Computed values

According to transition-state theory on PBE0-D3(BJ), the gas-phase reaction TaI5 + H2O → TaI4(OH) + HI (remark: not checked against measurements; the barrier from the reactants' complex may be much higher) has a log10 of the effective first-order rate constant in s⁻¹ for 100 Pa of coreactant at 200 °C of 0.8, a log10 of the effective first-order rate constant in s⁻¹ for 100 Pa of coreactant at 300 °C of 1.1 and a log10 of the effective first-order rate constant in s⁻¹ for 100 Pa of coreactant at 400 °C of 1.4.
At the rev-vdW-DF2 level, Ti(HBr)NBr2 adsorbed on N/Ti-terminated TiN(100) (remark: this method missed its lab check; a bond is so stretched that an adsorbate may be little more than its pieces; some starts fell apart, so it may be short-lived) shows a formation energy taking Ti(s), HBr(g), NH₃(g) and H₂(g) as the reference states of -5.18 eV.
According to HSE06 on r²SCAN+rVV10 geometries, antipolar orthorhombic ZrO₂ (Pbca) with 3.12 cat.% La, 3.12 cat.% Al and charge-compensating oxygen vacancies (1.56% of O sites) (stress-free, one quasi-random Zr30LaAlO63 cell) (remark: not checked against measurements) has a calculated electronic band gap (counting any defect levels) of 5.16 eV.
At the RPBE//rev-vdW-DF2 level, the reaction RuCl* → Ru* + Cl* on Al-terminated RuAl(100) (remark: this method puts whole depositions too far uphill) shows a ΔE_rxn (species adsorbed separately) of 0.06 eV.
At the r²SCAN+rVV10 level, an unsupported (0001) nanosheet of 7 cation layers taken from the wurtzite polymorph of AlN (P6_3mc) (bare) (remark: not checked against measurements; it may have no barrier to the lower form; only metastable) shows an average bond length d_avg in cation layer 1 counted from the face on the positive side of the polarization of 1.867 angstrom, an average bond length d_avg in cation layer 2 counted from the face on the positive side of the polarization of 1.879 angstrom, an average bond length d_avg in cation layer 3 counted from the face on the positive side of the polarization of 1.877 angstrom, an average bond length d_avg in cation layer 4 counted from the face on the positive side of the polarization of 1.876 angstrom, an average bond length d_avg in cation layer 5 counted from the face on the positive side of the polarization of 1.876 angstrom and an average bond length d_avg in cation layer 6 counted from the face on the positive side of the polarization of 1.868 angstrom.
According to r2SCAN, substitutional N at the O site in a-InGaZnO with In:Ga:Zn = 1:1:4 (at an O site originally bonded to Ga at 1.82 Å, Zn at 1.89 Å, Zn at 1.92 Å, Fermi level at the conduction band minimum, against ½N2 and ½O2) (remark: a learned potential made the glass; not checked against measurements, and a related check on crystals missed; one site in one model; in a larger cell the conduction band may take its electrons) has a formation energy in charge state -1 of 4.63 eV.
At the PBEsol ΔSCF on r²SCAN+rVV10 geometries level, a Cl atom (in ClMoO2; bonded to Mo, and to Ga of the surface) of the adsorbed product of the step MoO2Cl2 → MoO2Cl* + Cl* on clean β-Ga₂O₃(010) slab (coverage 0.73 per nm²) (remark: not checked against measurements; the surface is metastable, as it has a lower form; the product may have lower forms) shows a chemical shift ΔE_b of the chlorine 2p3/2 binding energy relative to chlorine bonded to molybdenum in MoO₂Cl₂ vapour of -1.47 eV.
According to HSE06 on r²SCAN geometries, an O atom (bonded to 1 In, 1 Ga and 1 Zn; 3.55 Å from the defect) at an O vacancy holding two H (charge +2; as one H on metal and a hydroxyl; the missing O was bonded to 2 In and 1 Ga; nearest metals Ga at 1.8 Å, In at 2.1 Å, In at 3.0 Å, Ga at 3.7 Å and Ga at 3.7 Å) in amorphous-phase InGaZnO₄ (remark: such values missed their lab check; a learned potential made the glass) has a nuclear quadrupole coupling constant C_Q of ¹⁷O of 6.04 MHz.
According to PBE0-D3(BJ)/SMD//B3LYP-D4, the aqueous oxidation of the Si-Si bond of SiHF-Si on an edge of a ten-atom cage cut from silicon and capped with H, as on a (100) face (a cluster model of silicon) by peracetic acid (3 further explicit waters, etchant at 1 mol/L, multistep oxidation) (remark: this method missed its lab check) has a Gibbs free energy of the reactant complex relative to the separated reactants at 25 °C of 27.0 kJ/mol, a Gibbs free energy change for forming the intermediate adduct from the separated reactants at 25 °C of 38.6 kJ/mol and a ΔG_PC relative to isolated reactants (T = 25 °C) of -458.0 kJ/mol.
According to TASK, substitutional tungsten (W_Ga) near the interface in an amorphous SiO₂-on-InGaZnO₄ stack, both layers amorphous (6.1 Å into the amorphous InGaZnO4 from interface 1) (remark: one site in one model; shallow levels aren't counted; includes a wider rearrangement of the stack) has a thermodynamically stable charge state with E_F at the valence band maximum of amorphous InGaZnO₄ of 3 e and a q at E_F = E_CBM of amorphous InGaZnO₄ of 2 e.
According to r²SCAN+rVV10, the reaction Si-C + H2S → Si-SH + H-C of one molecule with one Si-C bond in hydrogenated amorphous silicon carbonitride (a-SiCN:H, 39 at.% H, Si₃₆N₂₂C₂₈H₅₄ cell) (at one 1.92 Å bond picked for a low transition state, with the attacked Si bonded to 2 N and 2 C, and the leaving C to 1 H and 3 Si at angles of 93°, 102° and 146° to the bond, in the product) (remark: the glass is a bond-switching model) has a QTAIM charge of the attacked Si center of 2.83 e, a QTAIM charge of the leaving C atom of -1.49 e, a Bader charge on the S atom of the molecule of -0.60 e and a Bader charge on the transferred H atom of 0.03 e.
According to RPBE//r²SCAN+rVV10, the reaction HCOOH → O2CH* + H* (by O-H scission) on clean (110) surface of tungsten (1.13 nm² cell) (remark: r2SCAN+rVV10 missed its lab check on barriers) has a transition-state energy relative to the adsorbed state of 0.67 eV and a transition-state level, with the zero of energy at the separated reactants of -0.08 eV.